DFT results

crystal, case, theory, Wiberg bond order from Cu to I, lowest Wiberg bond order from Cu to water, highest Wiberg bond order from Cu to water
[CuI2(H2O)3] species in an aqueous medium, "doublet, square-pyramidal", ωB97M-V/SMD//B3LYP-D4 with no outer waters, 0.46, 0.06, 0.12